formula, space group, system, theory, calculated largest eigenvalue gap in the neighborhood of the Fermi level [eV], calculated HOMO-LUMO energy gap ΔEHL [eV]
nitratine (sodium nitrate), -, -, HSE06@PBE, 5.196, 5.196
Ga4SeS3, P3m1, "neutral Ga-on-Se antisite, under -0.8% of biaxial strain in the (0001) plane, 32-atom cell", PBE, 0.377, 0.000